Calculated properties

Q: What does r2SCAN meta-GGA give for Be<sub>2</sub>PN<sub>3</sub> [Cmc2<sub>1</sub>, #36] (temperature: 300)?
A: The lattice thermal conductivity κ<sub>L</sub> in the c direction at 300 K from the phonon BTE with the r2SCAN functional is 136.38 W m-1 K-1.

Task: estimate the r2SCAN meta-GGA result for Sr<sub>2</sub>CaNb<sub>4</sub>O<sub>8</sub>Te [P2<sub>1</sub>/m, #11] (temperature: 300).
Answer: lattice thermal conductivity κ<sub>L</sub> in the c direction at 300 K from the phonon BTE with the r2SCAN functional 1.82 W m-1 K-1

Task: estimate the r²SCAN+rVV10 result for GaAl2Sb3 [I-4m2] (temperature: 300).
Answer: lattice thermal conductivity κ<sub>L</sub> in the c direction at 300 K from the phonon BTE with the r2SCAN functional 31.46 W m-1 K-1

Task: estimate the r2SCAN meta-GGA result for MgSn(BO<sub>3</sub>)<sub>2</sub> [R-3, #148] (temperature: 300).
Answer: lattice thermal conductivity κ<sub>L</sub> in the c direction at 300 K from the phonon BTE with the r2SCAN functional 12.16 W m-1 K-1

Task: estimate the r2SCAN meta-GGA result for Co<sub>4</sub>Ge<sub>3</sub>Sb<sub>6</sub>Te<sub>3</sub> [R-3, #148] (temperature: 300).
Answer: lattice thermal conductivity κ<sub>L</sub> in the c direction at 300 K from the phonon BTE with the r2SCAN functional 5.15 W m-1 K-1
Experimentally, CoSb1.5Ge0.75Te0.75 (alloy, skutterudite) has a thermal conductivity of 3.82 W/(m K) (298 K, lattice part).

Q: What does r2SCAN meta-GGA give for GeN [Cmc21] (temperature: 300)?
A: The lattice thermal conductivity κ<sub>L</sub> in the c direction at 300 K from the phonon BTE with the r2SCAN functional is 51.49 W m-1 K-1.

Task: estimate the r2SCAN meta-GGA result for phenakite-type Be<sub>2</sub>GeO<sub>4</sub> (temperature: 300).
Answer: lattice thermal conductivity κ<sub>L</sub> in the c direction at 300 K from the phonon BTE with the r2SCAN functional 40.92 W m-1 K-1 and relative increase in r²SCAN κ<sub>lat</sub> at T = 300 K on removing phonon-isotope scattering 5.2 %

Task: estimate the r2SCAN meta-GGA result for Be2PoTe [I-42d] (temperature: 300).
Answer: lattice thermal conductivity κ<sub>L</sub> in the c direction at 300 K from the phonon BTE with the r2SCAN functional 28.25 W m-1 K-1 and relative increase in r²SCAN κ<sub>lat</sub> at T = 300 K on removing phonon-isotope scattering 15.9 %